DFT results

## amorphous SiO2 with a surface OH density of 4.1 nm⁻², surface O atom (bonded to Si, and to B of the adsorbate; 0.5 Å below the adsorbate-free surface's top heavy atom; one of 3 alike) beside the adsorbed product of the step O-H* + (O)2BCl* → (O)3B* + HCl (earlier: BCl3 binds at O-H and loses Cl as HCl, then the grafted group loses Cl as HCl to another O-H), coverage 0.69 per nm²
HSE06 ΔSCF on r²SCAN+rVV10 geometries results
remark: its lab check passed, but had no case like this; one small patch, and a learned potential made the glass; the surface is metastable, as it has a lower form; the product may have lower forms
BE(O 1s) relative to E_vac of the surface prior to adsorption (single-line experimental calibration): 538.25 eV
O 1s BE shift from the substrate signal: 0.08 eV

## TiN(111) with a complete O monolayer at the would-be N positions and 1/3 ML of H bound to O, surface O atom (bonded to 3 Ti; 0.1 Å below the adsorbate-free surface's top heavy atom) beside intact adsorbed MoCl5, coverage 1.08 per nm²
r²SCAN ΔSCF on r²SCAN+rVV10 geometries results
remark: its lab check passed, but had no case like this; an idealized termination; may be in another magnetic state; a bond of the surface opens
O 1s core-level binding energy (CLBE, Fermi-level reference, aligned to one measured peak): 529.95 eV

## amorphous HfO2 capacitor with TiN(001) electrodes, O atom (bonded to 2 Hf at 1.91 to 2.03 Å with an angle of 126°; 4.3 Å into the amorphous HfO2 from the electrode's outer plane) in a stack
r²SCAN ΔSCF results
remark: atoms' shifts narrowly missed their lab check; one small model of the interface; the stack has a lower, rebuilt form; the oxide's binding energies are probably too high
O 1s core-electron binding energy (CEBE) from the Fermi level, with one-line calibration to experiment: 530.74 eV

## OH-terminated m-ZrO2(-111) (4.5 bridging OH nm⁻²), O atom (in C5H9O2; bonded to C, and to Zr of the surface; accepting an H bond from O; one of 2 alike) of reacted tBuCOOH (split into C5H9O2 (on Zr) and H (on O)), coverage 0.75 per nm²
r²SCAN ΔSCF on r²SCAN+rVV10 geometries results
remark: its lab check passed, but had no case like this; other products may be lower
BE(O 1s) relative to E_vac of the surface prior to adsorption (single-line experimental calibration): 536.49 eV
O 1s BE shift from the substrate signal: 1.83 eV
initial-state contribution to the substrate-referenced oxygen 1s binding-energy shift: 0.79 eV
core-hole screening contribution to the O 1s BE shift relative to the substrate signal: 1.04 eV

## adsorbate-free Ir (111) facet, O atom (bonded to N) of intact adsorbed NO, coverage 0.98 per nm²
PBEsol ΔSCF on r²SCAN+rVV10 geometries results
O 1s core-level binding energy (CLBE, Fermi-level reference, aligned to one measured peak): 530.65 eV

## bare m-HfO2(001) surface, O atom (in C2H3O; bonded to C, and to Hf of the surface) of reacted acetic acid (split into C2H3O (on Hf and O) and OH (on Hf)), coverage 0.95 per nm²
HSE06 ΔSCF on r²SCAN+rVV10 geometries results
remark: its lab check passed, but had no case like this; the surface is metastable, as it has a lower form; other products may be lower
BE(O 1s) relative to E_vac of the surface prior to adsorption (single-line experimental calibration): 538.13 eV
O 1s BE shift from the substrate signal: 2.08 eV

## gaseous tetrahydrofuran (THF), O atom (bonded to 2 C), isolated molecule
RPBE ΔSCF on r²SCAN+rVV10 geometries results
O 1s ionization potential (IP, relative to vacuum, aligned to one experimental line): 537.93 eV
O 1s binding energy shift relative to O bonded to 2 H in gas-phase H2O: -1.97 eV

## amorphous InGaZnO4 with 6.9 OH per nm², surface O atom (bonded to H and Ga, and to Ru of the adsorbate; donating an H bond to O; 0.4 Å below the adsorbate-free surface's top heavy atom) beside intact adsorbed RuO4, coverage 0.86 per nm²
r²SCAN ΔSCF on r²SCAN+rVV10 geometries results
remark: its lab check passed, but had no case like this; one small patch, and a learned potential made the glass; the surface is metastable, as it has a lower form; less sure, as electrons probably drifted into a level that the hole pulls down
BE(O 1s) relative to E_vac of the surface prior to adsorption (single-line experimental calibration): 536.14 eV
O 1s BE shift from the substrate signal: 1.60 eV
core-hole screening contribution to the O 1s BE shift relative to the substrate signal: 1.06 eV

## F-terminated amorphous Al2O3 (7.2 F nm⁻²), O atom (bonded to N, and to Al of the surface) of intact adsorbed N2O, coverage 0.90 per nm²
HSE06 ΔSCF on r²SCAN+rVV10 geometries results
remark: its lab check passed, but had no case like this; one small patch, and a learned potential made the glass; the surface is metastable, as it has a lower form
BE(O 1s) relative to E_vac of the surface prior to adsorption (single-line experimental calibration): 542.74 eV
O 1s BE shift from the substrate signal: 5.02 eV

## amorphous HfO2 between Ru(0001) electrodes, mean line of the regular O atoms 3 to 5.5 Å from the metal in the amorphous HfO2 in a stack
PBEsol ΔSCF on r²SCAN geometries results
remark: one small model of the interface; the stack has a lower, rebuilt form; the oxide's binding energies are probably too high
O 1s core-electron binding energy (CEBE) from the Fermi level, with one-line calibration to experiment: 530.46 eV

## adsorbate-free Ru (0001) facet, O atom (bonded to H and C, and to Ru of the surface; donating an H bond to O) of intact adsorbed acetylacetone (enol), coverage 0.99 per nm²
PBEsol ΔSCF on r²SCAN+rVV10 geometries results
remark: its lab check passed, but had no case like this
O 1s core-level binding energy (CLBE, Fermi-level reference, aligned to one measured peak): 532.70 eV

## Si(100)(2×1) with 0.5 ML OH and 0.5 ML H paired on each dimer, with OH confined to one side of the row, surface O atom (bonded to H, and to Si of the adsorbate; donating an H bond to O; 0.4 Å above the adsorbate-free surface's top heavy atom) beside reacted Si2H6 (split into SiH3 (on Si) and H4OSi (with OH from the slab, with no bond to the surface)), coverage 0.85 per nm²
PBEsol ΔSCF on r²SCAN+rVV10 geometries results
remark: its lab check passed, but had no case like this; other products may be lower
BE(O 1s) relative to E_vac of the surface prior to adsorption (single-line experimental calibration): 536.35 eV

## clean C54-TiSi2(001), O atom (bonded to Mo, and to Ti of the surface) of intact adsorbed MoO2Cl2, coverage 0.64 per nm²
RPBE ΔSCF on r²SCAN+rVV10 geometries results
remark: its lab check passed, but had no case like this; the thin slab distorts; the surface is metastable, as it has a lower form; partly dissociated, with a bond stretched by over 18%; at best metastable, as a reacted form is lower
O 1s core-level binding energy (CLBE, Fermi-level reference, aligned to one measured peak): 529.82 eV

## uncovered (111) face of CoSi2 with a terminal silicon–cobalt–silicon trilayer, O atom (bonded to H and C; donating an H bond to O) of intact adsorbed acetylacetone (enol), coverage 0.91 per nm²
RPBE ΔSCF on r²SCAN+rVV10 geometries results
remark: its lab check passed, but had no case like this
O 1s core-level binding energy (CLBE, Fermi-level reference, aligned to one measured peak): 532.85 eV

## pristine MgO(100), surface O atom (bonded to H and 5 Mg; donating an H bond to Cl; 0.1 Å above the adsorbate-free surface's top heavy atom) beside reacted HCl (split into Cl (on Mg) and H (on O)), coverage 0.71 per nm²
r²SCAN ΔSCF on r²SCAN+rVV10 geometries results
remark: its lab check passed, but had no case like this; other products may be lower
BE(O 1s) relative to E_vac of the surface prior to adsorption (single-line experimental calibration): 535.98 eV
O 1s BE shift from the substrate signal: 2.11 eV
initial-state contribution to the substrate-referenced oxygen 1s binding-energy shift: 1.74 eV
core-hole screening contribution to the O 1s BE shift relative to the substrate signal: 0.37 eV